Computed values

Compound  Case  Theory  Result
reactant complex of the gas-phase reaction Si(CH3)2(N(CH3)2)2 + cyclo[OSiH2OSiH2OSiH2] → Si(CH3)2(N(CH3)2)(OSiH2OSiH2OSiH2N(CH3)2)  singlet; second reactant: a molecular model of a siloxane ring of three Si; surface modeled: silica  ωB97X-D3(BJ)  Si-N distance (bond that the reaction breaks) 1.81 Å; Si-N Mayer bond order (bond that the reaction breaks) 0.83; Si-O distance (bond that the reaction breaks) 1.67 Å; Si-O Mayer bond order (bond that the reaction breaks) 0.98; Si-O distance (bond that the reaction forms) 3.14 Å; Si-O Mayer bond order (bond that the reaction forms) 0.02
first transition state in the aqueous cleavage of the Si-N bond of Si(NHSiH3)(NH2)2-NH2 (a cluster model of silicon nitride) by HF with H3O⁺  3 further explicit waters, etchant at 1 mol/L, its parts already together, associative path; at this point: Si-O forms  B3LYP-D4/C-PCM  Si-N distance (bond to the leaving group) 1.675 Å; magnitude of the imaginary frequency 64 cm-1; Si-O distance (forming bond) 2.666 Å; angle between the forming bond and the bond to the leaving group 80 degrees
third intermediate in the aqueous cleavage of the Si-N bond of SiF3-N(SiH3)2 (a cluster model of silicon nitride) by two HF  3 further explicit waters, etchant at 1 mol/L, its parts already together, associative path; at this point: adduct  B3LYP-D4/C-PCM  Si-N distance (bond to the leaving group) 1.992 Å; Si-O distance (new bond) 1.851 Å; angle between the new bond and the bond to the leaving group 87 degrees
the third intermediate in the aqueous cleavage of the Si-N bond of Si(OSiH3)2(NH2)-NHSiH3 (a cluster model of silicon oxynitride) by HF  3 further explicit waters, etchant at 1 mol/L, associative path; at this point: adduct  B3LYP-D4/C-PCM  Si-N distance (bond to the leaving group) 1.968 Å; Si-F distance (new bond) 1.715 Å; angle between the new bond and the bond to the leaving group 89 degrees
first transition state in the aqueous cleavage of the Si-N bond of Si(NH2)2(OH)-NHSiH3 (a cluster model of silicon nitride) by water (helped by H2PO4⁻)  3 further explicit waters, etchant at 1 mol/L, associative path; at this point: Si-O forms  B3LYP-D4/C-PCM  Si-N distance (bond to the leaving group) 1.696 Å; magnitude of the imaginary frequency 36 cm-1; Si-O distance (forming bond) 3.294 Å; angle between the forming bond and the bond to the leaving group 76 degrees
product complex of the gas-phase silylation Ru(Me-amd)2(CO)2 + Si2H6 → Ru(Me-amd)(SiH3)(CO)2 + SiH3N(C(CH3)(NCH3))(CH3)  singlet; Me-amd: N,N'-dimethylacetamidinate  ωB97X-D3(BJ)  Si-N distance (bond that the reaction forms) 1.77 Å; Si-N Mayer bond order (bond that the reaction forms) 1.05
third intermediate in the aqueous cleavage of the Si-N bond of Si(NH2)3-NHCH3 (a cluster model of SiCN) by HF with H3O⁺  3 further explicit waters, etchant at 1 mol/L, its parts already together, associative path; at this point: adduct  B3LYP-D4/C-PCM  Si-N distance (bond to the leaving group) 1.864 Å; Si-O distance (new bond) 1.637 Å; angle between the new bond and the bond to the leaving group 111 degrees
third intermediate in the aqueous cleavage of the Si-N bond of Si(NH2)(OH)2-NHSiH3 (a cluster model of silicon nitride) by water  3 further explicit waters, in pure water, associative path; at this point: adduct  B3LYP-D4/C-PCM  Si-N distance (bond to the leaving group) 2.111 Å
TS1 for Si–N bond cleavage in Si(NH2)2F–NH2 (silicon nitride cluster model) by HF2⁻ in water  3 further explicit waters, etchant at 1 mol/L, associative path; at this point: Si-F forms  B3LYP-D4/C-PCM  Si-N distance (bond to the leaving group) 1.685 Å; magnitude of the imaginary frequency 99 cm-1; Si-F distance (forming bond) 2.693 Å; angle between the forming bond and the bond to the leaving group 77 degrees
first transition state in the aqueous cleavage of the Si-N bond of Si(OPO(OH)2)(OH)2-NHSiH3 (a cluster model of nitride in phosphoric acid) by HF  3 further explicit waters, etchant at 1 mol/L, associative path; at this point: Si-F forms  B3LYP-D4/C-PCM  Si-N distance (bond to the leaving group) 1.834 Å; magnitude of the imaginary frequency 151 cm-1; Si-F distance (forming bond) 2.414 Å; angle between the forming bond and the bond to the leaving group 173 degrees
the gas-phase reaction Si(CH3)2(N(CH3)2)2 + cyclo[CH2SiH2CH2SiH2] → Si(CH3)2(N(CH3)2)(CH2SiH2CH2SiH2N(CH3)2)  second reactant: a molecular model of a carbosilane ring of two Si; surface modeled: a low-k organosilicate  ωB97X-D3(BJ)  Si-N distance (reacting bond in the first reactant) 1.73 Å; Si-N Mayer bond order (reacting bond in the first reactant) 1.09; Hirshfeld charge on the Si in the first reactant 0.43 e; Si-C distance (reacting bond in the second reactant) 1.89 Å; Si-C Mayer bond order (reacting bond in the second reactant) 1.03; Hirshfeld charge on the Si at the reaction site in the second reactant 0.34 e
the third transition state in the aqueous cleavage of the Si-N bond of Si(NH2)2F-NHSiH3 (a cluster model of silicon nitride) by water (helped by NH3)  3 further explicit waters, etchant at 1 mol/L, associative path; at this point: H transfer  B3LYP-D4/C-PCM  Si-N distance (bond to the leaving group) 1.743 Å; magnitude of the imaginary frequency 532 cm-1
intermediate 2 of the Si(NH2)3-N(CH3)SiH3 + OH⁻ reaction in water (Si–N scission, cluster model of SiCN)  3 further explicit waters, etchant at 1 mol/L, associative path; at this point: adduct  B3LYP-D4/C-PCM  Si-N distance (bond to the leaving group) 1.790 Å; Si-O distance (new bond) 1.663 Å; angle between the new bond and the bond to the leaving group 94 degrees
first intermediate in the aqueous cleavage of the Si-N bond of Si(NH2)3-N(SiH3)2 (a cluster model of silicon nitride) by water (helped by ethylenediamine)  3 further explicit waters, etchant at 1 mol/L, associative path; at this point: adduct  B3LYP-D4/C-PCM  Si-N distance (bond to the leaving group) 1.801 Å; Si-O distance (new bond) 1.849 Å; angle between the new bond and the bond to the leaving group 90 degrees
third transition state in the aqueous cleavage of the Si-N bond of Si(OH)3-N(SiH3)2 (a cluster model of silicon nitride) by HF with acetic acid  3 further explicit waters, etchant at 1 mol/L, its parts already together, associative path; at this point: Si-N breaks  B3LYP-D4/C-PCM  Si-N distance (bond to the leaving group) 2.404 Å; magnitude of the imaginary frequency 203 cm-1
third intermediate in the aqueous cleavage of the Si-N bond of Si(NH2)(OH)2-NHSiH3 (a cluster model of silicon nitride) by acid hydrolysis with H3O⁺  3 further explicit waters, etchant at 1 mol/L, associative path; at this point: adduct  B3LYP-D4/C-PCM  Si-N distance (bond to the leaving group) 1.997 Å